First-principles data

| Compound | Symmetry | System | Method | Remark | Result |
|---|---|---|---|---|---|
| α-stannous selenide | No. 62 | F substituting for Se (FSe), Δμ at the growth limit of lowest defect ΔHf | r²SCAN+rVV10 with HSE06 band edges | further charges may be stable | formation energy for EF in the middle of the band gap 0.84 eV |
| zinc-blende GeSi | F-43m | Ta on Ge's site, in the growth that favours it most | r²SCAN with HSE06 band edges | - | formation energy for EF in the middle of the band gap 4.67 eV |
| caesium dodecaborate(1 1 0) slab | No. 202 | H-terminated, with 2 H, B and B2H2 beneath | r²SCAN | - | E − E_VBM of occupied surface states 0.39 eV; direction-averaged surface stress (tensile positive) 0.0 N/m |
| Cd4STe3(0 0 1) slab | No. 25 | terminated by half a layer of Cd, with 2 Te beneath, from the bulk band edges | r²SCAN+rVV10 | - | ionization potential 5.21 eV |